DFT results

Q: What does AFQMC on the volume (against r²SCAN) give for LiScTi2O6 (Pmc21)?
A: The volume correction ΔV/V from AFQMC is -0.5 %.

Task: estimate the AFQMC on the volume (against r²SCAN) result for α-B6O.
Answer: volume correction ΔV/V from AFQMC -0.1 %

Task: estimate the AFQMC on the volume (against r²SCAN) result for CuPN2 (P-4m2, no. 115).
Answer: volume correction ΔV/V from AFQMC -0.1 %

Q: What does AFQMC on the volume (against r²SCAN) give for NaGe2N3 (Cmc21, no. 36)?
A: The volume correction ΔV/V from AFQMC is 0.4 %.